First-principles data

Within r2SCAN, of the electrons alone, at long wavelengths, CrMn2P12 (space group C2/c) is found to have a refractive index of 4.653 and a birefringence of 0.182.

Within r2SCAN+rVV10, Ca3Mg (space group Pm-3m, cubic) is found to have an energy of formation of 0.0 eV per atom.

Within PBEsol, harmonic, PrPd2In (space group Fm-3m, cubic) is found to have a lowest optical phonon at Γ (negative if imaginary) by PBEsol of 60 cm⁻¹, a highest phonon at Γ without the LO shift by PBEsol of 147 cm⁻¹, a lowest phonon among the waves that double the cell (negative if imaginary) by PBEsol of 18 cm⁻¹, a frequency of the most imaginary phonon by PBEsol (negative, or 0 if there is none) of -18 cm⁻¹ and a top of the phonon spectrum by PBEsol of 157 cm⁻¹.

gamma-ZrH (space group P42/mmc) was studied in r2SCAN, where its resistivity at 300 K of a square wire 8 nm wide in r2SCAN equals 21.1 μΩ cm.

Within HSE06, Na2HfO3 (space group C2/m) is found to have a computed band gap of 6.5 eV.

Pb2ScTaO6 (space group R3, rhombohedral) was studied in HSE06, where its computed band gap equals 4.1 eV.

2H-WTe2 (space group P63/mmc, hexagonal) was studied in r2SCAN+rVV10 (remark: without LO-TO splitting), where its top optical phonon equals 247 cm⁻¹.

ZrCuSiP (space group P4/nmm, tetragonal) was studied in r2SCAN, where its phonon-limited resistivity at 300 K along the best direction in r2SCAN equals 12.44 μΩ cm, its ratio of the highest to the lowest resistivity by direction in r2SCAN equals 2.81, its phonon-limited resistivity at 77 K by Ziman's formula in r2SCAN equals 1.21 μΩ cm, its rise of the phonon-limited resistivity with temperature at 300 K equals 0.418 % per K, its Drude lifetime of the electrons at 300 K in r2SCAN equals 28.8 fs and its plasma energy in r2SCAN equals 3.28 eV.

BaCd2Pb2 (space group I4/mmm) was studied in r2SCAN, where its energy of formation equals -0.4 eV per atom.

Within r2SCAN with spin-orbit coupling, KSnBiAs2 (space group P3m1, trigonal) is found to have a band gap with spin-orbit coupling in r2SCAN of 0.25 eV.

Within r2SCAN, Lu3(BO3)(CO3)3 (space group R3c) is found to have a volume of 12 Å³ per atom.

Cs2NbSbO6 (space group P21/m, monoclinic) (temperature: 300) was studied in Boltzmann equation in PET-MAD, on a structure that the potential relaxed and DFT didn't, where its mean lattice thermal conductivity at 300 K by the Boltzmann equation in a learned potential equals 1.10 W/(m K), its lattice thermal conductivity in its best direction at 300 K by the Boltzmann equation in a learned potential equals 2.02 W/(m K), its lattice thermal conductivity in its worst direction at 300 K by the Boltzmann equation in a learned potential equals 0.53 W/(m K), its ratio of the best direction's lattice thermal conductivity to the worst's at 300 K by the Boltzmann equation in a learned potential equals 3.79, its mean lattice thermal conductivity with one isotope of each element at 300 K by the Boltzmann equation in a learned potential equals 1.11 W/(m K) and its mean width of the phonons, as a share of their frequency, at 300 K by the Boltzmann equation in a learned potential equals 3.7 %.

CsLuCdTe3 (space group Cmcm, orthorhombic) was studied in r2SCAN+rVV10, where its lowest optical vibration at Γ equals 32 cm⁻¹ and its highest vibration at Γ, with the longitudinal shift equals 178 cm⁻¹.

Within PBEsol, Y2C (space group R-3m, rhombohedral) (wavelength: 633, thickness: 10) is found to have a mean absorption of a small sphere in water from 700 to 1350 nm of 9.5 μm² per μm³ and a mean ε2 of the transitions between bands from 800 to 2500 nm of 13.8.

Within r2SCAN+rVV10, Cd(OH)Cl (space group P63mc, hexagonal) is found to have a computed band gap of 3.1 eV.

Within r2SCAN, for one domain at 0 K, KV3O6(SeO3)(TeO3) (space group P63, hexagonal) is found to have a size of the longitudinal piezoelectric coefficient d along c of 0.5 pC/N.

Within HSE06, ScHfAsS2 (space group Fddd, orthorhombic) is found to have a net moment of 0.0 μB per atom.

ZrIBr (space group P-3m1, trigonal) (temperature: 300) was studied in r2SCAN+rVV10, where its lattice thermal conductivity in r2SCAN with dispersion forces at 300 K in the best direction equals 15.4 W/(m K), its lattice thermal conductivity in its worst direction at 300 K by the Boltzmann equation in r2SCAN equals 0.76 W/(m K), its ratio of the lattice thermal conductivity in r2SCAN with dispersion forces at 300 K in the best direction to that in the worst equals 20.2, its mean lattice thermal conductivity with one isotope of each element at 300 K by the Boltzmann equation in r2SCAN equals 10.67 W/(m K), its mean width of the phonons, as a share of their frequency, in r2SCAN with dispersion forces at 300 K equals 0.6 % and its share of the lattice thermal conductivity that is tunnelling between modes at 300 K by the Boltzmann equation in r2SCAN equals 1 %.

Within anisotropic Eliashberg theory in PBEsol, Ti2AlN (space group P63/mmc) is found to have a superconducting temperature by anisotropic Eliashberg theory of 0.0 K.

Within r2SCAN+rVV10, SiClF2 (space group P-1) is found to have an energy of formation of -2.6 eV per atom.

Within r2SCAN, Ca4ZrTi3O12 (space group R3) is found to have a highest vibration at Γ, without the longitudinal shift of 825 cm⁻¹, a strongest Raman line between 120 and 400 cm⁻¹ of 241 cm⁻¹, a scattering efficiency of the strongest Raman line between 120 and 400 cm⁻¹ of 538.9 10⁻⁹ per cm and steradian, a scattering efficiency of all the Raman lines between 120 and 400 cm⁻¹, longitudinal ones aside of 2558.4 10⁻⁹ per cm and steradian and a share of the strongest Raman line between 120 and 400 cm⁻¹ in the spectrum's area of 15 %.

Within r2SCAN+rVV10, TlNdO2 (space group Fd-3m) is found to have a volume of 18 Å³ per atom.

Within r2SCAN, BaTaO2N (space group Ima2) is found to have a density of 8.61 g/cm³, an energy above competing phases of 11 meV/atom and a cohesive energy of 6.74 eV/atom.

Cs2LiLaI6 (space group I4/m, tetragonal) was studied in r2SCAN+rVV10, where its energy of formation equals -1.7 eV per atom.